DFT results

We ran PET-OMAD-S (machine-learned potential) on Sc2S2Te in Immm, No. 71 (under biaxial strain of +4.5% in the (100) plane) and found that its cell volume per atom is 25.8 Å^3/atom.

When PtN2O2 in R-3m, No. 166 is calculated with rev-vdW-DF2, the cell volume per atom is 13.8 Å^3/atom.

When CuAu4Sn in C2/m, No. 12 is calculated with DFT-r2SCAN, the cell volume per atom is 17.7 Å^3/atom.

We ran PET-OMat-S (machine-learned potential) on Al4P2AsSb in P3m1, No. 156 and found that its cell volume per atom is 23.6 Å^3/atom.